{"compound": "bare Pd(111)", "system": "surface Pd atom (bonded to 9 Pd, and to C of the adsorbate; 0.1 Å above the adsorbate-free surface's top heavy atom) beside the adsorbed product of the step ZnEt2 → ZnEt* + Et*, coverage 0.95 per nm²", "method": "r2SCAN+rVV10", "remark": "the product may have lower forms", "smallest bonded Pd–Pd distance [Å]": 2.74, "longest Pd–Pd bond [Å]": 2.86, "Pd–C bond length to the adsorbate [Å]": 2.04}